Simulation summary

Mg3BeS2Se2 (R3m, no. 160) by r2SCAN+D3(BJ) (remark: doubtful) → electron band mass 0.28 mₑ